SiCH3* -> CH3* + Si* on CoSi2(111) with Si termination / rev-vdW-DF2 (remark: not checked against measurements) / reaction energy (each species adsorbed separately) 0.38 eV
atomic I adlayer on W(110), simulation cell of 1.14 nm² in the surface plane / optB88-vdW//rev-vdW-DF2 / mean formation energy per adsorbate (6.1 per nm², against I2(g)) -2.26 eV / mean formation energy per adsorbate (7.0 per nm², against I2(g)) -2.16 eV / mean formation energy per adsorbate (7.9 per nm², against I2(g)) -1.93 eV
amorphous Si<sub>3</sub>N<sub>4</sub>, surface groups: 4.3 NH<sub>2</sub>/nm² + 4.3 NH/nm², reaction [C2F3O2]* + MoO2Cl2 → Cl* + [C2F3O2]MoO2Cl at a full inhibitor layer of CF3COOH (bound by CF3COOH + NH2* → C2O2F3* + NH3; 3.4 per nm²), less one molecule per cell,, lateral cell area: 1.16 nm² / ωB97M-V//r2SCAN+rVV10 (remark: not checked against measurements; its edge-sharing tetrahedra may be unusually reactive; one patch of a glass that a learned potential made; the slab has a lower form) / transition-state energy (relative to the separated reactants) 0.94 eV / activation barrier (from the adsorbed state) 1.91 eV / reaction energy (from the separated reactants to the adsorbed products) -0.03 eV / reaction energy (from the separated reactants to the separated products) 0.66 eV
gaseous TaCl3(OiPr)⁻, singlet, anion of: trichloro(isopropoxo)tantalum / ωB97X-D3(BJ) / shortest Ta-Cl distance (center to ligand) 2.372 Å / longest Ta-Cl distance (center to ligand) 2.398 Å / Ta-O distance 1.873 Å / smallest Cl-Ta-Cl angle 88 degrees / largest Cl-Ta-Cl angle 178 degrees / smallest Cl-Ta-O angle 89 degrees
Ru(dmpd)2 adsorbed on Ru(0001) precovered with 5.0 H per nm², 1.59 nm² cell, dmpd: 2,4-dimethylpentadienyl / rev-vdW-DF2 (remark: this method missed its lab check on clean surfaces; the search may have missed a lower arrangement of the layer) / adsorption energy (negative if bound) -0.88 eV / change in adsorption energy from the clean surface (positive if weaker) 0.24 eV
N_O in amorphous In-Ga-Zn-O (In:Ga:Zn = 3:1:1), site: O, original bonds: O–Zn 1.91 Å, O–Zn 1.94 Å, O–In 2.10 Å / DD-PBE0 (remark: a learned potential made the glass; not checked against measurements, and a related check on crystals missed; a single hole may be bound too weakly; one site in one model; may include the glass's own relaxation) / transition level below conduction band (0/-1) 0.38 eV / transition level above valence band (0/-1) 2.63 eV
a Si dangling bond (backed by two N and one O) near the interface of Si2N2O on Si(001), 3.4 Å into the amorphous Si2N2O from interface 2, total charge 0, reaction: Si-H + H2O → Si-OH + H2 / hybrid DFT (HSE06) (remark: one path at one site in one model; not checked against measurements) / forward barrier 1.89 eV / reverse barrier 2.33 eV / reaction energy (final less initial state) -0.44 eV
tetragonal (P42/nmc) phase of ZrO<sub>2</sub> doped with Lu on 6.25% of cation sites, with 1.56% of the O sites vacant for charge compensation, stress-free, Zr<sub>30</sub>Lu<sub>2</sub>O<sub>63</sub> SQS supercell, one configuration / DFT (LDA) (remark: the same calculation in r2SCAN+rVV10 missed its lab check) / energy relative to the polar Pca21 phase -17.1 meV per formula unit
H interstitial at the asymmetric Σ75 (3 -4 0)/(2 -11 10) grain boundary in bcc Mo (52.2°), site ranked 3 of 210 by stability with a machine-learned interatomic potential (1 = most stable), 0.67 solute atoms/nm² / DFT (r2SCAN) / shortest H-Mo distance 1.93 Å / Bader charge of the H solute -0.44 e / Voronoi volume of the H solute 12.3 Å³
Ga dangling bond (backed by three N) with Ge in place of the Ga near the interface of Al2SiO5 on GaN(0001), distance from interface 1 0.8 Å, within GaN, (0001) Ga-face in contact with Al<sub>2</sub>SiO<sub>5</sub> / hybrid DFT (HSE06) (remark: one site in one model; this method missed its lab check) / transition level above valence band of GaN (+2/+1) 1.15 eV / transition level above valence band of GaN (+1/0) 1.74 eV
gallium monoarsenide (F-43m, #216), ordered alloy with Ge substituting for 1 of 8 Ga atoms, F-43m Ga<sub>7</sub>GeAs<sub>8</sub> cell, zero net charge, [111] tensile loading, transverse and shear stresses relaxed / DFT (r2SCAN) / distance between the Ga-As neighbours that the load stretches most (at 0% tensile strain) 2.468 Å / distance between the Ga-As neighbours that the load stretches most (at 1% tensile strain) 2.482 Å / distance between the Ga-As neighbours that the load stretches most (at 2.5% tensile strain) 2.506 Å / distance between the Ga-As neighbours that the load stretches most (at 5% tensile strain) 2.551 Å / distance between the Ga-As neighbours that the load stretches most (at 7.5% tensile strain) 2.604 Å / distance between the Ga-As neighbours that the load stretches most (at 10% tensile strain) 2.669 Å
gaseous RuCl(CO)3, name: tricarbonylchlororuthenium / PBE0-D3(BJ)//ωB97X-D3(BJ) (remark: not checked against measurements) / vertical ionization energy 9.14 eV / adiabatic ionization energy 8.03 eV / vertical electron affinity 2.43 eV / adiabatic electron affinity 2.78 eV / anion vertical detachment energy 3.57 eV
amorphous In-Ga-Zn oxide (In:Ga:Zn = 2:2:1), O atom (bonded to 2 In and 1 Ga; 3.74 Å from the defect) at interstitial H (charge +1; as a hydroxyl; nearest metals Ga at 2.4 Å, In at 2.5 Å, Ga at 2.7 Å, Ga at 2.8 Å and In at 3.2 Å) / DFT (r2SCAN) (remark: such values missed their lab check; a learned potential made the glass) / quadrupole coupling C_Q of ¹⁷O 3.72 MHz / field-gradient asymmetry η 0.45
amorphous hydrogenated silicon carbonitride (a-SiCN:H) containing 39 at.% hydrogen (Si<sub>36</sub>N<sub>22</sub>C<sub>28</sub>H<sub>54</sub> model), reaction Si-N + NH3 → Si-NH2 + H-N of one molecule with one Si-N bond, at one 1.72 Å bond taken as typical, where the attacked silicon bonds to 3 N and 1 C and the departing nitrogen to 1 H and 2 Si, making angles of 118° and 128° with the bond / r2SCAN+rVV10 (remark: the glass is a bond-switching model; other bonds change too) / zero-point correction to the reaction energy (from the free gas and the empty glass) 0.13 eV
reaction Mo((CH3)3CN)2(N(CH3)2)* → Mo((CH3)3CN)(N(CH3)2)* + (CH3)3CN* on Mo/N-terminated β-Mo2N(001) / rev-vdW-DF2 (remark: this method missed its lab check; the program warned about an electronic state; the barrier may be too low, as DFT didn't follow the whole path) / activation barrier from the adsorbed reactant 1.08 eV
diamond cubic Si (Fd-3m), vacancy of Si next to a vacancy of Si, in its lowest form at each charge / hybrid DFT (HSE06) / lowest principal value of the elastic dipole (positive if it expands the crystal) (charge +1, Fermi level at the valence band top) -36.6 eV / middle principal value of the elastic dipole (positive if it expands the crystal) (charge +1, Fermi level at the valence band top) -7.9 eV / highest principal value of the elastic dipole (positive if it expands the crystal) (charge +1, Fermi level at the valence band top) -0.5 eV
copper dialuminide (I4/mcm, #140), palladium substitutional on copper / RPBE (remark: not checked against measurements) / formation energy relative to that of Pd's most stable site (extreme Cu-rich limit, where a native defect costs no energy) 0.00 eV / formation energy relative to that of Pd's most stable site (extreme Al-rich limit, where a native defect costs no energy) 0.00 eV / formation energy relative to that of Pd's most stable site (chemical potentials midway between their two extremes) 0.00 eV
an isolated pair of neutral Mn and Ni atoms, lowest electronic state found, relative to the separate atoms / scalar-relativistic MP2 (remark: not checked against measurements) / interaction energy (0.25 Å apart) 7582.4 eV / interaction energy (0.3 Å apart) 4889.6 eV / interaction energy (0.35 Å apart) 3329.1 eV / interaction energy (0.4 Å apart) 2364.0 eV / interaction energy (0.45 Å apart) 1635.9 eV / interaction energy (0.6 Å apart) 582.8 eV
methylated amorphous SiO<sub>2</sub> with 2.8 × 10¹⁴ Si-CH<sub>3</sub>/cm² and 1.4 × 10¹⁴ OH/cm² (SiOCH model), reaction Ru(tmm)(CO)3 → Ru(tmm)(CO)2* + CO (Ru(tmm)(CO)3 = tricarbonyl(trimethylenemethane)ruthenium) at a full inhibitor layer of pivalic acid (bound by tBuCOOH + OH* → C5H9O2* + H2O; 0.7 per nm²), lateral cell area: 1.45 nm² / ωB97M-V//r2SCAN+rVV10 (remark: not checked against measurements; a spectator ligand has slipped on or left its metal; from a constrained structure, not a true saddle; one patch of a glass that a learned potential made; the constraint may raise the top; the slab may have a lower form; the true top may be higher) / transition-state energy (relative to the separated reactants) 1.49 eV / activation barrier (from the adsorbed state) 2.07 eV / shift of the transition-state energy by the inhibitor (inhibited less uninhibited surface, each at its best site) 0.37 eV
gallium(III) antimonide-I, molybdenum at an interstitial site / hybrid DFT (HSE06) (remark: an unsure finite-size correction; a lower state may be missing; spin-orbit coupling matters here, and is left out; less sure for a partly filled d or f shell; this method missed its lab check) / transition level above valence band (+1/0) 0.40 eV / transition level below conduction band (+1/0) 0.48 eV
polar orthorhombic (Pca21) HfO2 with Sr on 6.25% of the cation sites and compensating vacancies on 3.12% of the O sites, with the dopants filling adjacent cation planes in turn, normal to the polar phase's c axis, stress-free, Hf30Sr2O62 cell, single domain, axis 1 the long one and 3 along the polarization as counted from fluorite / hybrid DFT (HSE06) (remark: not checked against measurements) / piezoelectric constant e33 -1.00 C/m² / piezoelectric constant e31 -1.36 C/m² / piezoelectric constant e32 -1.77 C/m² / piezoelectric constant e15 -0.25 C/m² / piezoelectric constant e24 0.44 C/m²
OH-terminated disordered RuO<sub>2</sub> layer on Ru(0001) at 3.8 OH/nm², modelling native ruthenium oxide, MoOCl4 adsorbed, lateral cell area: 1.57 nm² / r2SCAN+rVV10 (remark: includes a rearrangement of the surface; its electronic state is in doubt; one patch of a glass that a learned potential made) / shortest distance from the molecule's Mo to the surface's O 2.07 Å / shortest distance from the molecule's Cl to the surface's Ru 2.31 Å / shortest distance from the molecule's O to the surface's Ru 2.05 Å / elongation of the molecule's most stretched Mo-Cl bond on adsorption 10 % / net Bader charge of the adsorbed molecule -0.60 e
MnP-type palladium monosilicide / RPBE (remark: not checked against measurements) / electron-phonon coupling constant λ 0.376 / transport electron-phonon coupling constant λ_tr (along a) 0.418 / transport electron-phonon coupling constant λ_tr (along b) 0.465 / transport electron-phonon coupling constant λ_tr (along c) 0.368 / logarithmic average phonon energy ω_log 15.3 meV
cadmium(II) telluride (F-43m, #216), under (111)[11-2] shear, all other stress components relaxed / DFT (r2SCAN) / strain energy (at 56% shear strain) 182.4 meV/atom
gaseous GaMe2Br, name: bromodimethylgallium / r2SCAN-D4//ωB97X-D3(BJ) (remark: this method's mean absolute error is over its lab check's limit) / vertical ionization energy 9.34 eV
amorphous In-Ga-O with In:Ga = 1:1, O atom (bonded to 2 In and 1 Ga; 2.86 Å from the defect) at an O vacancy (charge 0; the missing O was bonded to 1 In and 2 Ga; nearest metals Ga at 1.4 Å, Ga at 1.6 Å, In at 2.6 Å, In at 3.8 Å and In at 3.9 Å) / DFT (r2SCAN) (remark: not checked against measurements; a learned potential made the glass; with the core hole its sign may differ) / initial-state O 1s binding-energy shift (relative to its element's mean in the defect-free film) -0.40 eV / initial-state O 1s binding-energy shift (relative to the same atom without the defect) 0.03 eV
a free-standing (-111) film of 5 cation layers cut from monoclinic (P21/c) ZrO2, with 1 HF taken up on each face per 44 Å² cell / r2SCAN on r2SCAN+rVV10 geometries (remark: not checked against measurements; sensitive to the arrangement of H) / magnitude of the difference between its faces' vacuum levels 0.00 eV
iridium (Fm-3m, #225), vacancy-mediated migration of lanthanum, on the Ir sublattice, in a pair with one Ir vacancy / PBEsol on r2SCAN geometries (remark: not checked against measurements) / migration barrier (in all three dimensions) 2.64 eV / top of the highest hop in which the guest moves (above the lowest guest-vacancy pair) 2.64 eV
Pca2_1 Hf<sub>0.5</sub>Zr<sub>0.5</sub>O<sub>2</sub>:(Y,Ti) with 12.5% Y and 6.25% Ti on the cation sublattice and 3.12% charge-compensating V_O on the O sublattice, stress-free, Hf<sub>13</sub>Zr<sub>13</sub>Y<sub>4</sub>Ti<sub>2</sub>O<sub>62</sub> SQS supercell, one configuration / hybrid DFT (HSE06) (remark: the polar phase is strongly distorted) / mean static permittivity (at fixed strain) 24.5 / static permittivity along the long axis a (at fixed strain) 20.9 / static permittivity along b (at fixed strain) 25.2 / static permittivity along the polar axis c (at fixed strain) 27.5
MoO2Cl2 adsorbed on hydroxylated monoclinic HfO2(-111), with 2.3 terminal OH, 2.3 bridging OH and 2.3 H2O per nm², coverage 0.76 per nm², intact / HSE06-D3//r2SCAN+rVV10 (remark: not checked against measurements; a bond of the surface opens) / adsorption energy (negative if bound) -2.26 eV
gaseous Fe(CO)4(NCMe), name: (acetonitrile)tetracarbonyliron / r2SCAN-D4//ωB97X-D3(BJ) (remark: not checked against measurements) / anion vertical detachment energy (the anion is in loosely held pieces) 3.53 eV
amorphous In-Zn oxide (In:Zn = 1:2), Zn atom (bonded to 4 O; 3.57 Å from the defect) at an O vacancy holding two H (charge +2; as one H on metal and a hydroxyl; the missing O was bonded to 2 In and 2 Zn; nearest metals Zn at 2.0 Å, In at 2.1 Å, In at 2.6 Å, Zn at 3.0 Å and Zn at 3.0 Å) / DFT (r2SCAN) (remark: not checked against measurements; a learned potential made the glass; without the cell's charged background, about 0.2 eV higher per unit of positive charge; with the core hole its sign may differ) / initial-state Zn 1s binding-energy shift (relative to its element's mean in the defect-free film) 0.08 eV / initial-state Zn 1s binding-energy shift (relative to the same atom without the defect) 0.11 eV